Simulation summary

Within DFT-r2SCAN, tetragonal ordered Cd0.2Zn0.8S0.2Se0.8 (I-4m2, No. 119) is found to have an electron band mass of 0.13 m0.
tetragonal Cu4Lu4O4SSe3 (P4mm, No. 99) was studied in optB86b-vdW, where its electron band mass equals 0.21 m0.
Within r2SCAN+rVV10, orthorhombic Ag2CdSe2Te2Zr (Fmm2, No. 42) (remark: doubtful) is found to have an electron band mass of 0.85 m0.
Within DFT-PBEsol, monoclinic Ba2O5Sb2 (P21/c, No. 14) is found to have an electron band mass of 0.53 m0.
monoclinic MgO6Sr5 (C2/m, No. 12) was studied in r2SCAN+D3(BJ)-ATM (remark: doubtful), where its electron band mass equals 0.55 m0.
Within AM05, CsB3S5 (P1) is found to have an electron band mass of 1.16 m0.
trigonal BiO2SY (P3m1, No. 156) was studied in r2SCAN+rVV10, where its electron band mass equals 0.57 m0.
Within DFT-PBEsol, tetragonal CaCl2Cs2I2 (I4/mmm, No. 139) is found to have an electron band mass of 0.46 m0.
Within vdW-DF3-opt1, rhombohedral AgIrS2 (R-3m, No. 166) (remark: doubtful: the gap is so narrow that the bands may be inverted) is found to have an electron band mass of 0.28 m0.
Within r2SCAN+D3(BJ), monoclinic ordered PtSe0.75S1.25 (Pm, No. 6) (remark: doubtful) is found to have an electron band mass of 0.46 m0.
monoclinic CdCu2SeSiTe3 (Cm, No. 8) was studied in r2SCAN+SOC (remark: doubtful), where its electron band mass equals 0.09 m0.
Within vdW-DF-cx, monoclinic AgTe2Y (C2/m, No. 12) is found to have an electron band mass of 0.37 m0.
Ca6HfSe7S (I4mm) was studied in DFT-r2SCAN, where its electron band mass equals 0.57 m0.
Within HSE06+D3(BJ), monoclinic ordered In0.5Ga0.5Te0.25Se0.5S0.25 (Cm, No. 8) is found to have an electron band mass of 0.17 m0.
Within optB86b-vdW, monoclinic Ba2O5Y2 (C2/m, No. 12) is found to have an electron band mass of 0.71 m0.
orthorhombic BeCl3Cs (Cmc21, No. 36) was studied in DFT-r2SCAN, where its electron band mass equals 0.44 m0.